DFT results

Calculations on Th2CN [No. 166] with r2SCAN meta-GGA yield a formation energy from the elements of -1.1 eV atom⁻¹.

Calculations on Cs3KZnSe3 [P31c] with r2SCAN+rVV10 yield a formation energy from the elements of -1.2 eV atom⁻¹.

Calculations on FeCo3B [No. 63] with DFT (PBE) yield a formation energy from the elements of -0.1 eV atom⁻¹.

With DFT (PBE), we obtain for Na2MnCl4 [No. 227] a formation energy from the elements of -1.5 eV atom⁻¹.

Calculations on Mg2CoH5 [C2/m] with r2SCAN meta-GGA yield a formation energy from the elements of -0.3 eV atom⁻¹. When Mg2CoH5 (P4/nmm) is measured, the formation enthalpy is -215 kJ/mol, or -0.279 eV/atom.

Calculations on FeRh2O6 [No. 136] with r2SCAN meta-GGA yield a formation energy from the elements of -1.1 eV atom⁻¹.

With DFT (PBE), we obtain for FeNiAs [P4/nmm] a formation energy from the elements of -0.1 eV atom⁻¹.

Calculations on Li7Fe4S8 [No. 8] with r2SCAN meta-GGA yield a formation energy from the elements of -1.0 eV atom⁻¹.

Calculations on Ba2Cu2MnO2Te2 [No. 139] with r2SCAN meta-GGA yield a formation energy from the elements of -1.5 eV atom⁻¹.

Calculations on FeInO3 [No. 160] with r2SCAN+U yield a formation energy from the elements of -1.8 eV atom⁻¹.

With DFT (PBE), we obtain for KReO3 [No. 221] a formation energy from the elements of -1.7 eV atom⁻¹.

With r2SCAN meta-GGA, we obtain for AgSrSeF [P4/nmm] a formation energy from the elements of -2.3 eV atom⁻¹.

With r2SCAN meta-GGA, we obtain for BaMg2 [P63/mmc] a formation energy from the elements of -0.1 eV atom⁻¹. As measured, BaMg2 (P63/mmc) has a formation enthalpy of -6.4 kJ/mol (Laves phase).

Calculations on FeZrI [No. 164] with r2SCAN+rVV10 yield a formation energy from the elements of -0.5 eV atom⁻¹.

Calculations on Hf4Nb2O13 [No. 1] with r2SCAN+rVV10 yield a formation energy from the elements of -3.4 eV atom⁻¹.

With DFT (PBE), we obtain for Li2YSi2 [No. 123] a formation energy from the elements of -0.4 eV atom⁻¹.

Calculations on MnTi2Cl6 [C2/m] with r2SCAN+U+rVV10 yield a formation energy from the elements of -1.8 eV atom⁻¹.

With r2SCAN meta-GGA, we obtain for Zr3N4 [No. 62] a formation energy from the elements of -1.8 eV atom⁻¹.

Calculations on LiPdRhF6 [No. 146] with DFT (PBE) yield a formation energy from the elements of -1.7 eV atom⁻¹.

Calculations on YOI [No. 129] with vdW-DF-cx yield a formation energy from the elements of -2.9 eV atom⁻¹.

Calculations on CsMnVO4 [No. 216] with r2SCAN+U yield a formation energy from the elements of -2.3 eV atom⁻¹.

With r2SCAN+rVV10, we obtain for Sr4SiI4 [No. 11] a formation energy from the elements of -1.4 eV atom⁻¹.

Calculations on AlOBr [Pmmn] with DFT (PBE) yield a formation energy from the elements of -2.1 eV atom⁻¹.

Calculations on WTe2 [Pnnm] with r2SCAN+rVV10 yield a formation energy from the elements of 0.1 eV atom⁻¹. In experiments on WTe2 (Pmn21), the formation enthalpy is -38 kJ/mol (single crystal, 298.15 K, fluorine combustion calorimetry).